Within DFT-PBEsol, randomly placed P atoms on W sites in W (space group Im-3m) (3.0 per 100 lattice sites) is found to have a minimum P–P nearest-neighbor distance of 3.11 Å, a shortest P–W distance of 2.51 Å and a minimum W–W nearest-neighbor distance of 2.69 Å. A random distribution of P on the Ti sublattice of Ti (titanium) (space group P63/mmc, no. 194) (concentration of 3.1 per 100 host sites) was studied in DFT-PBEsol, where its minimum P–P nearest-neighbor distance equals 3.13 Å, its shortest P–Ti distance equals 2.57 Å and its minimum Ti–Ti nearest-neighbor distance equals 2.60 Å.